Crystal & Case & Functional & Remark & Result \\
\hline
clean NiSi(010) slab (Miller indices referred to the Pnma cell with b shortest) & S atom (in OS; bonded to O, and to Si and Ni of the surface) of reacted SOCl2 (split into OS (on Ni and Si) and 2 × Cl (on Si)), coverage 0.89 per nm² & RPBE ΔSCF on r2SCAN+rVV10 geometries & its lab check passed, but had no case like this; the thin slab distorts; the surface is metastable, as it has a lower form; other products may be lower & core-level S 2p3/2 binding energy (from the Fermi level, calibrated to one measured line) 162.78 eV \\
Si(100)-(2×1), with one Cl on each dimer atom & reaction Cl* + SiMe3(NMe2) → NMe2* + SiMe3Cl (SiMe3(NMe2) = (dimethylamino)trimethylsilane), 1.18 nm² cell & rev-vdW-DF2//r2SCAN+rVV10 & r2SCAN+rVV10 missed its lab check on barriers; a higher saddle may lie on the way & activation barrier (from the adsorbed state) 1.84 eV; transition-state energy (relative to the separated reactants) 1.40 eV \\
amorphous InGaZnO4 bearing 6.9 OH groups per square nanometer & C atom (bonded to 3 H and N; C-N 1.46 Å) of intact adsorbed ZrCp(NMe2)3, coverage 0.86 per nm² & PBEsol ΔSCF on r2SCAN+rVV10 geometries & not checked against measurements; one small patch, and a learned potential made the glass; the surface is metastable, as it has a lower form; at best metastable, as a reacted form is lower & core-level C 1s binding-energy shift (relative to C bonded to 3 H and N in gaseous ZrCp(NMe2)3) -1.20 eV \\
substrate-free film with 6 layers of cations cut parallel to (001) from a theta-phase Al2O3 crystal (C2/m) & indexed on a 11.8 × 2.9 × 5.6 Å cell, 2×1 cell, with 2 × (O replaced by 2 F) on each face per 34 Å² cell & PBEsol on r2SCAN+rVV10 geometries & not checked against measurements & surface energy (mean of both faces, relative to the crystal and free HF and H2O at 0 K) -0.64 J/m2; energy relative to the bulk α (corundum, R-3c) phase and free HF and H2O at 0 K -19.1 meV per cation; energy of the crystal that it was cut from relative to the bulk α (corundum, R-3c) phase 94.7 meV per cation; energy change from the bare film (per O replaced by 2 F, taking up HF and giving off H2O, negative if favorable) -3.192 eV; magnitude of the difference between its faces' vacuum levels 0.00 eV \\
hydroxylated monoclinic ZrO2(001), with 7.5 bridging OH per nm² & Cl atom (in Cl3Hf; bonded to Hf; one of 2 alike) of the adsorbed product of the step O-H* + HfCl4 → O-HfCl3* + HCl, coverage 0.93 per nm² & PBEsol ΔSCF on r2SCAN+rVV10 geometries & not checked against measurements; the product may have lower forms & core-level Cl 2p3/2 binding-energy shift (relative to Cl bonded to Hf in gaseous HfCl4) -2.91 eV \\
gas-phase reaction Ga(NEtMe)3 + H2O → Ga(NEtMe)2(OH) + HNEtMe & - & PBE0-D3(BJ) & not checked against measurements & reaction enthalpy at 298 K -26.9 kJ/mol; reaction entropy at 298 K and 1 bar 43 J/(mol K) \\
a single Mo adatom at an A step (with a square microfacet) of Rh(111) & - & RPBE & the same calculation in r2SCAN+rVV10 missed its lab check on metal adatoms; the adatom is metastable, as it's lower once it enters or rearranges the surface & adsorption energy at the step's foot, from the free atom (negative if bound) -5.409 eV \\
bare W(110) slab & reaction RuCp2 → Ru(C5H5)* + C5H5* (RuCp2 = bis(cyclopentadienyl)ruthenium), 1.13 nm² cell, gas at 10 Pa & transition-state theory on rev-vdW-DF2//r2SCAN+rVV10 & this method missed its lab check on sticking probabilities; a higher saddle may lie on the way; crowded by its periodic images; the adsorbed molecule has a nearly broken bond & log10 of the net rate per site in s⁻¹, ignoring competing reactions (150 °C) 4.2; log10 of the net rate per site in s⁻¹, ignoring competing reactions (250 °C) 4.2; log10 of the net rate per site in s⁻¹, ignoring competing reactions (350 °C) 4.1; log10 of the net rate per site in s⁻¹, ignoring competing reactions (450 °C) 4.1 \\